Computed values

Within DFT (r2SCAN), CdHg$_5$Se$_5$S (space group No. 6) (remark: doubtful: it includes the strain energy of another functional's geometry) is found to have an alloy formation enthalpy from the Pm parent compounds CdHg$_5$S$_6$ and CdHg$_5$Se$_6$ of 1.524 meV per atom.